GaHf4Se8 (space group F-43m); PBE; density: 7.10 g/cm³; energy above competing phases: 91 meV/atom; cohesive energy: 4.93 eV/atom; states at Fermi level: 0.49 per eV per atom
KB₂H₇ (space group P2₁2₁2); PBE; density: 0.97 g/cm³; energy above competing phases: 43 meV/atom; cohesive energy: 3.17 eV/atom